Simulation summary

Calculations on gaseous BMe2(NMe3) (name: dimethyl(trimethylamine)boron) with r2SCAN-D4//ωB97X-D3(BJ) (remark: not checked against measurements) yield an ionization energy without geometry relaxation of 5.25 eV and an adiabatic ionization energy of 4.35 eV.
Calculations on gaseous TiCl2(OH)2 (name: dichlorodihydroxotitanium) with ωB97M-V without VV10//ωB97X-D3(BJ) yield a dipole moment of 3.22 D.